Calculated properties

Ti incorporated on the Hf sublattice (TiHf) in HfNb3WC5 (space group R3m) (1/4 substitution) was studied in HISS (remark: doubtful: the cells may differ in a second way, such as a distortion that only some of them made, so their differences needn't come from the stated change), where its near-Fermi-level density of states (DOS, window half-width ≈ 0.4 eV) equals 0.246 states/eV per atom.
Within rVV10, Ag2MoBr6 (space group R-3) is found to have a near-Fermi-level density of states (DOS, window half-width ≈ 0.2 eV) of 0.532 states/eV per atom, a spin polarisation of the electronic states near the Fermi level of 99.23 %, a VRH shear modulus G of 9.35 GPa, a polycrystalline Young's modulus (Hill) of 24.87 GPa, a C11 of 43.91 GPa and a C12 of 25.17 GPa.
Within DFT (r2SCAN), a neutral N-site vacancy (VN) (site 2 of 3) in Ta3W2N5 (space group P-6m2) (40 atoms per supercell) is found to have a near-Fermi-level density of states (DOS, window half-width ≈ 0.4 eV) of 0.300 states/eV per atom.
Within hybrid DFT (HSE06), a neutral In-site vacancy (VIn) (site 2 of 2) in In3Al2As5 (space group C2/m) (30 atoms per supercell) is found to have a near-Fermi-level density of states (DOS, window half-width ≈ 0.4 eV) of 0.425 states/eV per atom.
Within r2SCAN+SOC, the (0001) surface of Mo3InS3 (space group P6_3/m) (6.6-Å-thick slab) is found to have a WF of 4.54 eV.
Within DFT (r2SCAN), HfZr5Si3 (space group Amm2) is found to have a near-Fermi-level density of states (DOS, window half-width ≈ 0.4 eV) of 0.649 states/eV per atom, a VRH shear modulus G of 80.35 GPa, a polycrystalline Young's modulus (Hill) of 200.7 GPa, a mixing enthalpy with respect to P-62m Hf2Si and P-62m Zr2Si of -13.50 meV/atom, an isotropic Poisson ratio (VRH) of 0.249 and a polycrystalline P-wave velocity of 5.968 km s⁻¹.
Within hybrid DFT (HSE06), Al incorporated on the B sublattice (AlB) in KBPO4F (space group Cc) (1/6 substitution) is found to have a unit-cell parameter a of 4.410 Å, a cell length b of 8.053 Å, a unit cell dimension c of 12.38 Å, a ⟨d_NN⟩ (dopant site, 4-fold coordination) of 1.718 Å and a volume change per atom of 3.643 %.
Within hybrid DFT (HSE06), a (100) thin film of NbPd (thickness ≈ 9 Å, indices referred to the ordered cell) is found to have a near-Fermi-level density of states (DOS, window half-width ≈ 0.2 eV) of 0.784 states/eV per atom.
BeZn7Te8 (space group Amm2) was studied in DFT (PBEsol), where its bulk elastic modulus equals 51 GPa.
A neutral Mg-on-Au antisite (MgAu) in Mg3Pt2Au (space group P4/mmm) (54-atom host supercell, chemical potentials taken from the elemental phases) was studied in DFT (r2SCAN), where its defect formation energy equals 0.83 eV.
Within DFT (r2SCAN), Hf substituting for Ti (site 2 of 2) in D024 TiPt3 (space group P63/mmc) (1 in 8) is found to have a unit-cell parameter a of 5.568 Å, a unit cell dimension c of 9.061 Å, a ⟨d_NN⟩ (dopant site, 12-fold coordination) of 2.803 Å and a volume change per atom of 0.879 %.
CdSiAsP (space group I212121) was studied in vdW-DF-cx, where its reciprocal of the direction-averaged inverse hole effective mass equals 0.199 m0.